DFT results

HSE06-D3(BJ)//r²SCAN+rVV10 predicts that the etch step (*O)SiF3 + Cl(g) → *O• + SiClF3(g) (Cl• breaking the last Si-O back bond, from the Si side; once the site has reacted with 1 HF) on amorphous SiO₂ film surface carrying 4.1 fluorine atoms per nm² (site with one Si atom initially bonded to three F (1.56, 1.56, 1.57 Å) and one O (1.60 Å), 1.45 nm² surface cell) (remark: this method missed its lab check on barriers; one patch of a glass that a learned potential made; one site of one small amorphous model; semilocal DFT tends to lower or remove radicals' barriers; the surface is metastable, as it has a lower form; without the halogen atom's spin-orbit coupling) has a ΔETS (relative to the separated reactants) of 0.99 eV.
r²SCAN+rVV10 gives the reaction Si-C + HCl → Si-Cl + H-C of one molecule with one Si-C bond in non-crystalline SiOCN with 11 atom % H (represented by Si₄₀O₄₀N₁₈C₁₀H₁₄) (for a 1.88 Å Si–C bond picked as representative, Si environment 2 O + 1 N + 1 C, leaving C attached to 4 Si at 105°, 111° and 122° to the bond) (remark: barely checked against measurements; the glass is a bond-switching model; probably about 0.2 eV too low, to judge by coupled cluster on molecules; the highest of 2 saddles; a higher saddle may lie on the way) a barrier height ΔE‡ relative to the infinitely separated molecule and glass of 1.73 eV and an activation energy relative to the molecule's lowest-energy state next to the bond of 2.20 eV.
rev-vdW-DF2 on r²SCAN+rVV10 geometries gives the reaction Si-C + HBr → Si-Br + H-C of one molecule with one Si-C bond in organosilicate glass (SiCOH) with CH2 as a quarter of its bridges (modelled as Si32C16O48H32) (at one 1.87 Å bond picked for a low product, with the attacked Si bonded to 2 O and 2 C, and the leaving C to 2 H and 2 Si at angles of 103°, 114° and 116° to the bond) (remark: barely checked against measurements; the glass is a bond-switching model; other bonds change too; probably about 0.2 eV too low, to judge by coupled cluster on molecules) a barrier height ΔE‡ relative to the infinitely separated molecule and glass of 2.84 eV and an activation energy relative to the molecule's lowest-energy state next to the bond of 3.21 eV.
r²SCAN on r²SCAN+rVV10 geometries gives the reaction Si-N + H2S → Si-SH + H-N of one molecule with one Si-N bond in a-Si₂N₂O (attack at Si bearing 3 N and 1 O, one 1.69 Å bond chosen as representative, leaving N attached to 3 Si with its other bonds 121° and 139° from it) (remark: barely checked against measurements; a learned potential made the glass; other bonds change too; probably about 0.2 eV too low, to judge by coupled cluster on molecules; the attacked bond doesn't fully break) a barrier height ΔE‡ relative to the infinitely separated molecule and glass of 3.82 eV and an activation energy relative to the molecule's lowest-energy state next to the bond of 0.57 eV.
r²SCAN+rVV10 gives the reaction Si-O + HBr → Si-Br + H-O of one molecule with one Si-O bond in H-free amorphous silicon oxycarbide with 9 at.% C (Si₄₂C₁₀O₆₄ model) (for one representative 1.67 Å Si–O bond, attacked Si coordinated by 3 O and 1 C, leaving O by 2 Si, Si–O–Si angle 131°) (remark: barely checked against measurements; the glass is a bond-switching model; probably about 0.2 eV too low, to judge by coupled cluster on molecules) a barrier height ΔE‡ relative to the infinitely separated molecule and glass of 2.00 eV and an activation energy relative to the molecule's lowest-energy state next to the bond of 2.53 eV.
r²SCAN+rVV10 gives the reaction S-S + H2O → S-OH + H-S of one molecule with one S-S bond in a-GeS₂ (at one typical 2.02 Å bond, attacked S bonded to 1 S and 1 Ge, leaving S bonded to 1 S and 1 Ge at 105° to the bond) (remark: barely checked against measurements; a learned potential made the glass; probably about 0.2 eV too low, to judge by coupled cluster on molecules; the highest of 2 saddles) a barrier height ΔE‡ relative to the infinitely separated molecule and glass of 2.36 eV and an activation energy relative to the molecule's lowest-energy state next to the bond of 2.73 eV.
rev-vdW-DF2//r²SCAN+rVV10 gives the reaction O-H* + NbF5 → O-NbF4* + HF (first ligand exchange) on hydroxylated monoclinic HfO2(-111), with 2.3 terminal OH and 2.3 bridging OH per nm² (1.31 nm² cell) (remark: r2SCAN+rVV10 missed its lab check on barriers) a ΔETS (vs. separated reactants) of -2.01 eV and a reverse activation barrier Ea,r with respect to the adsorbed products of 0.01 eV.
r²SCAN on r²SCAN+rVV10 geometries predicts that the reaction Si-O + H2 → Si-H + H-O of one molecule with one Si-O bond in amorphous La2Si2O7 (at one 1.61 Å bond picked as typical, with the attacked Si bonded to 4 O, and the leaving O to 1 Si and 2 La at angles of 100° and 143° to the bond) (remark: barely checked against measurements; a learned potential made the glass; probably about 0.2 eV too low, to judge by coupled cluster on molecules; the search is unsure in glasses with a metal; the attacked bond doesn't fully break) has a barrier height ΔE‡ relative to the infinitely separated molecule and glass of 2.56 eV.
RPBE//r²SCAN+rVV10 predicts that the reaction AlCH3(g) + NH2* → NH(AlH(CH3))* (insertion in a surface bond) at a surface In atom on otherwise H-covered InN(0001) (H on three top atoms in four, a neighbouring In bears H, 1.30 nm² cell) (remark: not checked against measurements; the path was followed in a higher electronic state; the surface rearranged as it relaxed) has an energy of the transition state above the separated reactants of -1.57 eV and an Ea,rev (from an intermediate) of 0.74 eV.
r²SCAN+rVV10 predicts that the reaction Al-O + HBr → Al-Br + H-O of one molecule with one Al-O bond in amorphous Al3O3N (at one 1.84 Å bond picked as typical, with the attacked Al bonded to 4 O and 1 N, and the leaving O to 3 Al at angles of 95° and 122° to the bond) (remark: barely checked against measurements; a learned potential made the glass; other bonds change too; probably about 0.2 eV too low, to judge by coupled cluster on molecules; the search is unsure in glasses with a metal; the attacked bond doesn't fully break) has a barrier height ΔE‡ relative to the infinitely separated molecule and glass of 4.31 eV and an activation energy relative to the molecule's lowest-energy state next to the bond of 0.44 eV.